Calculated properties

crystal; system; method; remark; shift of the vacuum level by the adsorbate (relative to the adsorbate-free surface) [eV]
clean monoclinic HfO2(001) surface; intact adsorbed ZrCl4, coverage 0.95 per nm²; r²SCAN on r²SCAN+rVV10 geometries; "the surface is metastable, as it has a lower form; partly dissociated, with a bond stretched by over 18%; a bond of the surface opens"; 0.82
bare amorphous Al2O3; intact adsorbed PH3, coverage 0.90 per nm²; r²SCAN on r²SCAN+rVV10 geometries; one small patch, and a learned potential made the glass; -0.90
low-cristobalite SiO2 (101) facet terminated by single silanols at 4.9/nm²; "adsorbed product of the step O-GeH3* + O3 → O-GeH2(OOOH)* (earlier: Ge2H6 binds at O-H and loses GeH3 as GeH4; GeH3 = germyl), coverage 0.61 per nm²"; r²SCAN on r²SCAN+rVV10 geometries; the product may have lower forms; 0.06